First-principles data

With AM05, we obtain for neutral V$_{\mathrm{Ge}}$ (site 2 of 3) in Si$_{2}$CGe (space group P3m1, #156) (36-atom cell, from the pure elements) (remark: doubtful: it includes the strain energy of another functional's geometry) a formation energy of -2.55 eV.

With DFT-LDA, we obtain for a neutral As vacancy in CuAu-ordered GaAlAs2 (space group P-4m2) (32-atom cell, from the pure elements) (remark: doubtful: it includes the strain energy of another functional's geometry) a formation energy of 4.06 eV.

With PET-OMAD-S (machine-learned potential), we obtain for neutral In$_{\mathrm{Sc}}$ (site 1 of 2) in YSc$_{2}$InN$_{4}$ (space group P2/m, #10) (32-atom cell, from the pure elements) a formation energy of 4.69 eV.

Calculations on a neutral O vacancy (next to 1 Cu) in Sr2CuO3 (space group Immm) (30-atom cell, from the pure elements) with MACE-MPA-0 (machine-learned potential) yield a formation energy of 3.67 eV.

With PBE+D3, we obtain for neutral P$_{\mathrm{As}}$ in Al$_{4}$P$_{3}$As (space group Amm2, #38) (under -1.2% of biaxial strain in the (001) plane, 32-atom cell, from the pure elements) (remark: doubtful: it includes the strain energy of another functional's geometry) a formation energy of -0.51 eV.

With DFT (PBEsol), we obtain for neutral V$_{\mathrm{Y}}$ in yttrium hexaboride (space group Pm-3m, #221) (28-atom cell, B-rich) a formation energy of 0.56 eV.

Calculations on neutral V$_{\mathrm{Se}}$ in ZrTiS$_{2}$Se$_{2}$ (space group P-3m1, #164) (24-atom cell, from the pure elements) with PET-OMat-S (machine-learned potential) (remark: doubtful: it includes the strain energy of another functional's geometry) yield a formation energy of 2.13 eV.

With PET-OMat-S (machine-learned potential), we obtain for a neutral Mo vacancy (site 3 of 3) in TiMoN2 (space group C2/m) (32-atom cell, from the pure elements) a formation energy of 1.17 eV.